Calculated properties

LiTaO3 (Pnma) by r2SCAN -> effective mass of electrons 1.06 m_e
In₄TeS₃ (C2/m), 50% unlike-species pairs, Cm ordering by r2SCAN -> effective mass of electrons 0.37 m_e